Calculated properties

Within r2SCAN, a Zn atom (bonded to 4 O at 1.95 to 2.06 Å) (the lower in coupling of 2 such) in amorphous In-Ga-Zn-O (In:Ga:Zn = 2:1:3) (defect-free, quenched sample 1) (remark: such values missed their lab check; a learned potential made the glass) is found to have a ⁶⁷Zn NMR quadrupolar coupling parameter C_Q of 15.9 MHz and an EFG tensor asymmetry of 0.47.

Within HSE06 on r2SCAN geometries, a Zn atom (neighbours O at 1.91, 2.09 and 2.09 Å; H at 1.60 Å; nearest metal Ga at 2.82 Å; 1.6 Å from the defect) at an O vacancy holding one H (charge -1; as H on metal; the missing O was bonded to 2 In and 1 Zn; nearest metals In at 1.8 Å, In at 1.8 Å, Zn at 2.0 Å, Ga at 3.0 Å and Ga at 3.4 Å) in a-InGaZnO$_4$ model prepared by cooling at 3 K/ps (remark: such values missed their lab check; a learned potential made the glass; metals trap two of the electrons, and in HSE06 such forms are almost never as stable as charge +1) is found to have a ⁶⁷Zn NMR quadrupolar coupling parameter C_Q of 27.2 MHz and an EFG tensor asymmetry of 0.60.

Within HSE06 on r2SCAN geometries, a Zn atom (bonded to 4 O; 3.93 Å from the defect) at an O vacancy holding one H (charge -1; as H on metal; the missing O was bonded to 1 In and 3 Zn; nearest metals In at 1.4 Å, Zn at 1.8 Å, Zn at 2.1 Å, Zn at 2.7 Å and Zn at 3.3 Å) in amorphous indium-zinc oxide (1:3 In:Zn) (remark: such values missed their lab check; a learned potential made the glass; it may ionize in a larger cell; metals trap two of the electrons, and in HSE06 such forms are almost never as stable as charge +1) is found to have a ⁶⁷Zn NMR quadrupolar coupling parameter C_Q of 16.3 MHz.

A Zn atom (bonded to 4 O; 3.40 Å from the defect) at an O vacancy (charge 0; the missing O was bonded to 1 In, 1 Ga and 1 Zn; nearest metals Ga at 1.6 Å, Zn at 1.8 Å, In at 2.0 Å, Zn at 3.4 Å and Ga at 3.5 Å) in amorphous In-Ga-Zn oxide (In:Ga:Zn = 1:2:1) was studied in r2SCAN (remark: such values missed their lab check; a learned potential made the glass), where its ⁶⁷Zn NMR quadrupolar coupling parameter C_Q equals 16.2 MHz and its EFG tensor asymmetry equals 0.67.